r2SCAN molecular dynamics run on fluorinated monoclinic HfO2(001), with 7.6 bridging F per nm², then modified (added HF: 0.9 per nm²), recoil ejection of F from the surface, outermost F atom with 1 F-Hf bond to the surface, 8.155 eV recoil along the outward surface normal, 1.06 nm² cell, 0 K, single trajectory (remark: the fragment may still share charge with the slab where its flight was stopped) finished: magnetic moment within the F's atomic spheres (at 58.06 fs) = 0.33 μB